First-principles data

A Li atom occupying a Mg lattice site in Mg₂Sn₂AsP₃ in C2, #5 was studied in a hydrogen-like model (on r2SCAN+rVV10's band mass) (remark: a hydrogen-like estimate), where its distance of the deepest charge transition level from the closer band edge equals 0.06 eV and its dopant acceptor ionization energy E_A − E_V equals 0.06 eV.